Calculated properties

Compound, Space group, Case, Functional, Remark, Result
diamond cubic Si, Fd-3m, "Au on Si's site next to Te on Si's site, net spin 2 μB at charge +1 and 1 μB at charge 0", DD-r²SCAN, the spin is unsure; such values missed their lab check, "emission FWHM at 0 K for electron capture in charge state +1 0.11 eV; PL FWHM (0 K, hole capture, initial charge 0) 0.11 eV"
bare Mo(110) slab, -, "reaction [C5H4N]* + Mo(cht)(CO)3 → [C5H4N]Mo(cht)(CO)2* + CO (Mo(cht)(CO)3 = tricarbonyl(cycloheptatriene)molybdenum) at a full inhibitor layer of pyridine (bound by pyridine → C5H4N* + ½ H2; 4.6 per nm²), 1.54 nm² supercell, gas pressure 10 Pa", transition-state theory on optB88-vdW//r²SCAN+rVV10, "not checked against measurements; a higher saddle may lie on the way; a spectator ligand has slipped on or left its metal; from a constrained structure, not a true saddle; with estimated vibrations", "common logarithm of the net per-site reaction rate in s⁻¹ at 150 °C, competition from other reactions ignored -53.3; common logarithm of the net per-site reaction rate in s⁻¹ at 250 °C, competition from other reactions ignored -43.9; common logarithm of the net per-site reaction rate in s⁻¹ at 350 °C, competition from other reactions ignored -37.4"
gaseous SiH3(NEtMe)⁺, -, "doublet, cation of: (ethylmethylamino)silane", ωB97X-D3(BJ), -, Si Hirshfeld charge 0.47 e; Hirshfeld charge of each terminal hydrogen attached directly to the central silicon -0.03 e; q_Hirshfeld(NEtMe) 0.62 e; unpaired spin population on silicon from Hirshfeld analysis 0.04; Hirshfeld spin population of each monatomic H ligand on the central Si 0; Hirshfeld spin on the ethylmethylamide ligand 0.92
the reaction Ru(dmbd)(CO)3* + O* → Ru(CH3C(CH)C(CH2)CH3)(CO)3* + OH* on Ru(0001), -, "dmbd: 2,3-dimethylbutadiene", rev-vdW-DF2, this method missed its lab check; a ligand is bound by another atom than usual, activation energy relative to the separately adsorbed reactants 1.93 eV